Calculated properties

Task: estimate the r²SCAN+SOC result for the (112̄0) surface plane of InSn₂Te₃ (space group P3̄m1) (8.8 Å slab).
Answer: CBM depth below vacuum 4.27 eV

Q: What does r²SCAN give for the (101̄0) surface plane of Pb₂SnS₂Te (space group P3̄m1) (3.7 Å slab) (remark: doubtful: the cell's symmetry or starting geometry may have kept it from a lower structure)?
A: The CBM depth below vacuum is 3.60 eV.

Task: estimate the SCAN+rVV10 result for gallium on the tin site (GaSn) in SnSi₉ (space group I4̄) (sublattice concentration 1/4) (remark: doubtful).
Answer: substitution energy 0.21 eV

Task: estimate the r²SCAN result for the (101̄0) surface plane of K₂AgVCl₆ (space group P3̄m1) (17.8 Å slab).
Answer: net magnetization 0.20 μB per atom

Q: What does r²SCAN give for the (001) surface plane of vanadium tetraphosphide (VP₄) (space group C2/m) (19.5 Å slab)?
A: The E_surf is 1.45 J m⁻².

Q: What does r²SCAN-L give for nitrogen on the oxygen site (NO) (site 1 of 2) in Nb₄O₅ (space group P4₂/nmc) (x_N = 2.5%)?
A: The average DOS within approximately ±0.4 eV of the Fermi level is 0.330 states/eV per atom.

Task: estimate the GGA-PBEsol result for Zr₄Zn₂ON (space group Amm2).
Answer: ΔEf -1.30 eV atom⁻¹

Task: estimate the r²SCAN+SOC result for a two-dimensional structure of PtSSe (space group Pm) (1 layer thick) (remark: doubtful: it includes the strain energy of another functional's geometry).
Answer: ΔEf -0.44 eV atom⁻¹

Task: estimate the r²SCAN result for In₃GaS₆ (space group P1).
Answer: average nearest-neighbor distance around In (CN = 4) 2.483 Å

Task: estimate the PET-OMat-S (machine-learned potential) result for MoCoNi₂ (space group I4/mmm).
Answer: atomic volume 11.7 Å3/atom

Q: What does GGA-PBEsol give for a neutral Al vacancy in SrPd2Al (space group P63/mmc) (32-atom cell)?
A: The average DOS within approximately ±0.4 eV of the Fermi level is 0.431 states/eV per atom.

Task: estimate the HSE06 result for La₂TeH₄ (space group R3̄m).
Answer: calculated max. energy gap near EF 2.582 eV and calculated HOMO-LUMO gap 2.582 eV

Task: estimate the GGA-PBEsol result for the (010) surface of Y6NiBr10 (space group P-1) (8.1 Å film).
Answer: VBM depth below vacuum 3.92 eV

Task: estimate the r²SCAN+D3(BJ)+SOC result for Nb₂AlC MAX phase (space group P6₃/mmc).
Answer: average DOS within approximately ±0.4 eV of the Fermi level 0.340 states/eV per atom

Task: estimate the r²SCAN result for a neutral xenon interstitial (Xeᵢ) in Ca₂TiO₄ (space group Fddd) (supercell of 28 atoms).
Answer: maximum host-atom displacement 2.744 Å

Task: estimate the vdW-DF3-opt1 result for neutral antisite phosphorus on the platinum sublattice (PPt) (next to 3 Sb) in La₂Pt₂SbP (space group P3m1) (supercell of 24 atoms).
Answer: average DOS within approximately ±0.4 eV of the Fermi level 0.477 states/eV per atom

Q: What does N12 give for RhGa₃ (space group P4₂/mnm)?
A: The average DOS within approximately ±0.4 eV of the Fermi level is 0.240 states/eV per atom.

Q: What does GGA-PBEsol give for bromine on the tellurium site (BrTe) in Ag₂ZnGeTe₄ (space group I4̄2m) (sublattice concentration 1/16)?
A: The average DOS within approximately ±0.4 eV of the Fermi level is 0.305 states/eV per atom.

Task: estimate the HSE06 result for neutral antisite silver on the gallium sublattice (AgGa) (5-fold site) in Sr₂AgGa₃Ge₄ (space group P4̄m2) (30-site supercell, all Δμ = 0 relative to the elemental phases) (remark: doubtful: it includes the strain energy of another functional's geometry).
Answer: formation energy 0.02 eV

Task: estimate the GAM result for the (100) surface of Zr2Sn (space group I4/mmm) (9.3 Å film).
Answer: average DOS within approximately ±0.2 eV of the Fermi level 1.347 states/eV per atom

Q: What does r²SCAN give for Sn₃Ge₁₁ (space group R3m)?
A: The a-axis length is 4.157 Å and the c is 71.34 Å.

Task: estimate the GGA-PBEsol result for samarium orthoferrite (SmFeO₃) (space group Pnma).
Answer: average DOS within approximately ±0.4 eV of the Fermi level 1.685 states/eV per atom, spin polarisation near the Fermi level 49.85 % and maximum spin magnetic moment on a single atom 5.173 μ_B

Task: estimate the r²SCAN result for CaCu6As2 (space group P4/mmm).
Answer: a-axis length 3.929 Å and c 8.829 Å

Q: What does HSE06 give for silver on the platinum site (AgPt) in Y₄PtIn₃ (space group P4/mmm) (sublattice concentration 1/4)?
A: The average DOS within approximately ±0.4 eV of the Fermi level is 0.449 states/eV per atom.